Computed values

the third transition structure of acid hydrolysis by H₃O⁺ of the Si-O bond of Si(OH)F₂-OSiH₃ (SiO₂ cluster model) in water (4 further explicit waters, etchant at 1 mol/L, associative path; at this point: H transfer) was studied in ωB97M-V/SMD//B3LYP-D4, where its Wiberg index of the scissile Si–O bond to the leaving group equals 0.47, its net atomic charge of the silicon centre from intrinsic atomic orbitals equals 1.98 e and its partial charge on the leaving oxygen from intrinsic atomic orbital analysis equals -0.93 e.